Computed values

Compound & Case & Method & Remark & Initial-state ΔBE(In 1s) vs. the In mean in the defect-free film [eV] & In 1s binding energy shift without final-state effects, relative to the same atom in the absence of the defect [eV] \\
\hline
amorphous In-Ga-O with In:Ga = 1:5 & In atom (bonded to 5 O; 3.88 Å from the defect) at interstitial H (charge -1; as H on metal; nearest metals Ga at 1.6 Å, Ga at 2.0 Å, Ga at 2.4 Å, In at 3.1 Å and Ga at 3.2 Å) & r2SCAN meta-GGA & not checked against measurements; a learned potential made the glass; usually not the lowest form at this charge; without the cell's charged background, about 0.2 eV higher per unit of positive charge; with the core hole its sign may differ & -0.04 & -0.05 \\